Calculated properties

Formula, Symmetry, Case, Method, Remark, Result
BeGeB2N4, I-42m, -, DFT-r2SCAN, -, B_0 288 GPa
Ta2YO5N, Pna21, -, DFT-r2SCAN, -, ρ_calc 8.22 g/cc; energy of cohesion 7.40 eV/atom
CoNaAs, P4/nmm, -, DFT-r2SCAN, the magnetic order is undecided, net spin moment 0.00 μ_B/atom
mercuric sulfide, Pnma, "temperature: 600, bands: hse06, carriers: electrons, doping: 19", r²SCAN's bands fitted to HSE06's (with spin-orbit coupling), -, input bandgap (HSE06+SOC) 2.62 eV
ScMgTiB6, P6mm, -, DFT-r2SCAN, -, logarithmically averaged phonon energy ħω_log 55.1 meV; λ⟨ω²⟩ (r2SCAN) 1029 meV²
WCaN2, P63/mmc, -, DFT-HSE06, -, calculated min. direct gap 1.68 eV
HfZr3N4, P-3m1, spin-orbit: if heavy, "Ziman's formula (on r²SCAN's electron-phonon coupling, with PBEsol's spin-orbit correction)", -, "d ln ρ_e-ph/dT at T = 300 K (r2SCAN, SOC-corrected where applicable) 0.457 % per K"
MgAl2S4, Fd-3m, temperature: 300, r²SCAN+rVV10, -, "highest principal lattice thermal conductivity (LTC) at 300 K from an r2SCAN phonon BTE calculation 11.14 W m-1 K-1; κ_L (avg., isotopically pure, 300 K, r2SCAN-BTE) 11.23 W m-1 K-1; four-phonon (4ph) share of scattering among the phonons responsible for heat transport at 300 K from the Peierls–Boltzmann equation in r2SCAN 4.4 %; r2SCAN BTE mean free path Λ_50 at 50% thermal conductivity accumulation at 300 K 75.3 nm; phononic thermal conductivity κ_ph parallel to the crystallographic a axis at 300 K from the BTE at the r2SCAN level 11.14 W m-1 K-1; b-axis κ_l at T = 300 K obtained by solving the BTE with the r²SCAN functional 11.14 W m-1 K-1"
SnBeSb2, I-42d, -, r²SCAN+rVV10, -, shear modulus 35 GPa; Young's modulus E 86 GPa
In4BiTe3, Pm-3m, (100)-oriented surface, r²SCAN+rVV10, -, E_surf 0.39 J/m2
Zr2NbC3, P63/mmc, -, DFT-r2SCAN, -, net spin moment 0.00 μ_B/atom
SnCa4Sr2GeS8, Cm, "wavelength: 580, thickness: 500, diameter: 5, bias: 0, gap: HSE06, bands: semilocal", "a photodiode's simulation (drift-diffusion, with HSE06's gap and AMSET on r²SCAN's bands)", -, photodiode cut-off frequency 26.19 GHz; quantum efficiency at a wavelength of 580 nm 98 %; bandwidth-efficiency product (BEP) 25.54 GHz; photocurrent density at saturation 5504.4 A/cm²
Sc8Sb2TeSeI8, P2/m, -, DFT-r2SCAN, -, shear modulus 11 GPa; Young's modulus E 27 GPa
MgCo2V2O8, C2/m, -, r²SCAN+U, -, ρ_calc 4.32 g/cc; signed distance to the hull of all other phases (positive above) 19 meV per atom
ReMo4Si3, I4/mcm, -, DFT-r2SCAN, -, shear modulus 122 GPa; Young's modulus E 319 GPa
TaTiO3N, P21, -, r²SCANh, -, calculated VBM–CBM gap 3.36 eV
FeOHF, R3m, -, r²SCAN+rVV10, -, volume per atom 10.4 A^3/atom
Co3Fe3Ti2, P-6m2, -, DFT-r2SCAN, -, maximum local magnetic moment 2.49 Bohr magnetons; spontaneous magnetization 1.14 T; absolute value of the spin polarization at E_F 77 %; min(E_non-FM) − E_FM 105 meV per magnetic atom
SnCu2Li, P63/mmc, -, DFT-r2SCAN, -, shear modulus 50 GPa; Young's modulus E 126 GPa
AlGaNb6, Pm-3, -, DFT-r2SCAN, -, ρ_calc 7.86 g/cc; signed distance to the hull of all other phases (positive above) 37 meV per atom; energy of cohesion 5.84 eV/atom; N(E_F) 1.43 per eV per atom
Ti5HfO12, Cmmm, -, DFT-HSE06, -, calculated electronic band gap E_g with SOC included 3.53 eV; ρ_calc 5.27 g/cc; signed distance to the hull of all other phases (positive above) 45 meV per atom
BaSr5Zn6C12N24, C222, -, HSEsol, -, volume per atom 12.7 A^3/atom
IrRh8Ru2V, P4/mmm, -, "r²SCAN, from the Fermi surface", -, mean intraband plasma frequency 6.02 eV
MgGe2B12, C2/m, -, r²SCAN+rVV10, -, shear modulus 140 GPa; Young's modulus E 329 GPa
BaBe8As2P4, I-4m2, (001) surface, r²SCAN+rVV10, -, E_surf 0.81 J/m2
CoIrSb6, C2/m, "temperature: 300, grain: 50", DFT-HSE06, -, "HSE06-BTE ratio of four-phonon to total scattering for heat-conducting modes at T = 300 K 2.7 %; phonon mean free path at 50% cumulative lattice thermal conductivity at 300 K (BTE, HSE06) 271.3 nm; κ_L/κ_L,bulk for a grain size of 50 nm (HSE06, 300 K) 25 %"
AlZn6Cu6, Fmm2, -, DFT-r2SCAN, -, rms electron velocity at the Fermi level 9.89 10⁵ m/s
PdRb4, Cmcm, -, r²SCAN+rVV10, -, B_0 4 GPa
AlSi2S, P-3m1, temperature: 300, Boltzmann equation in r²SCAN+D4, -, "orientation-averaged phonon thermal conductivity at 300 K from r²SCAN Boltzmann transport calculations 30.08 W m-1 K-1; vdW-corrected r2SCAN phonon thermal conductivity κ_ph in the direction of poorest heat conduction at 300 K 2.57 W m-1 K-1; anisotropy factor κ_lat(max)/κ_lat(min) at T = 300 K from the BTE with the r2SCAN meta-GGA 17.06; mean relative phonon linewidth at 300 K (dispersion-corrected r2SCAN) 0.5 %; relative coherence contribution to the lattice thermal conductivity at 300 K (BTE, r2SCAN) 0.26 %"
Hf2Na2Sb2O, I4/mmm, -, DFT-r2SCAN, -, calculated VBM–CBM gap 0.00 eV
Au3PdSc2, P4mm, -, DFT-r2SCAN, -, "middle principal plasma frequency normalised by the highest 1; total solar absorptance of a smooth, flat surface 52 %; color coordinate difference a* − b* -6.0"
Ag2KSbS4, I-42m, (301)-oriented surface, DFT-r2SCAN, -, E_surf 0.25 J/m2